Calculated properties

MS-B86bl gives tetragonal Ta₈In in I4/mmm, no. 139 a density of states within about 0.2 eV of the Fermi level of 0.951 states/eV per atom.
WC gives hexagonal Sc₂ZrO in P6₃/mmc, no. 194 a density of states within about 0.2 eV of the Fermi level of 0.833 states/eV per atom.
HSE gives tetragonal FeRh₂Al₃ in P4/mmm, no. 123 (remark: doubtful: the average over energy may be far from the value at the Fermi level itself, and can even change the other way) a density of states within about 0.2 eV of the Fermi level of 0.165 states/eV per atom.
TM gives HfTa4Mo in Amm2 a density of states within about 0.2 eV of the Fermi level of 1.314 states/eV per atom.
PBEsol+SOC predicts that hexagonal UFeSn in P6̄2m, no. 189 (remark: doubtful) has a density of states within about 0.2 eV of the Fermi level of 1.582 states/eV per atom, a largest spin moment on one atom of 1.428 μB and a largest orbital moment on one atom, in size of 1.453 μB.
r²SCAN gives tetragonal Ti₇Cr in I4/mmm, no. 139 a density of states within about 0.2 eV of the Fermi level of 1.738 states/eV per atom.
GGA-PBEsol gives monoclinic Ag₄Au₄Al in Cm, no. 8 (+1% biaxial strain in the (001) plane) a density of states within about 0.2 eV of the Fermi level of 0.302 states/eV per atom, an energy relative to the unstrained cell of 0.885 meV/atom and a mean in-plane stress, positive in tension of 0.805 GPa.
HSE predicts that D0a NbNi₃ (+2.25% shear strain between [010] and [100]) has a density of states within about 0.2 eV of the Fermi level of 0.400 states/eV per atom, an energy relative to the unstrained cell of 0.710 meV/atom and a shear stress of 0.889 GPa.
GGA-PBEsol gives tetragonal NiSiP₂ in P4̄m2, no. 115 a density of states within about 0.2 eV of the Fermi level of 0.393 states/eV per atom, a mean Fermi velocity of 5.186 10⁵ m/s, a shear modulus (Hill average) of 43.58 GPa, a Young's modulus (Hill average) of 116.4 GPa, an elastic constant C11 of 172.2 GPa and an elastic constant C12 of 60.25 GPa.
optB88-vdW gives orthorhombic NbV₂CrN₄ in Cmmm, no. 65 a density of states within about 0.2 eV of the Fermi level of 0.814 states/eV per atom, a spin polarisation near the Fermi level of 0.97 % and a largest spin moment on one atom of 1.974 μB.
r2SCAN+SOC predicts that trigonal Ta₃MoN₂ in P3m1, no. 156 has a density of states within about 0.2 eV of the Fermi level of 0.498 states/eV per atom.
optB88-vdW gives As2Se5 in C2/m (on the lattice of As2Te5) a density of states within about 0.2 eV of the Fermi level of 0.368 states/eV per atom.
r²SCAN predicts that Ta7Co in Pm-3 has a density of states within about 0.2 eV of the Fermi level of 0.920 states/eV per atom, a shear modulus (Hill average) of 80.89 GPa, a Young's modulus (Hill average) of 215.0 GPa, an elastic constant C11 of 341.4 GPa, an elastic constant C12 of 144.0 GPa and an elastic constant C44 of 70.80 GPa.
r²SCAN gives monoclinic Fe₉Ge in C2/m, no. 12 (+0.8% uniaxial strain along [001]) a density of states within about 0.2 eV of the Fermi level of 0.391 states/eV per atom, a spin polarisation near the Fermi level of -7.51 % and a largest spin moment on one atom of 2.587 μB.
r²SCAN gives orthorhombic Cr₂Pd₂AgAu₃ in Fmmm, no. 69 a density of states within about 0.2 eV of the Fermi level of 0.465 states/eV per atom, a spin polarisation near the Fermi level of 67.69 %, a shear modulus (Hill average) of 46.53 GPa, a Young's modulus (Hill average) of 125.8 GPa, a largest spin moment on one atom of 3.914 μB and a Poisson's ratio (Hill average) of 0.352.
DFT-LDA gives cubic Ti₃Sn in Pm3̄m, no. 221 (+2.25% shear strain between [110] and [001]) a density of states within about 0.2 eV of the Fermi level of 1.474 states/eV per atom, an energy relative to the unstrained cell of 2.539 meV/atom and a shear stress of 2.160 GPa.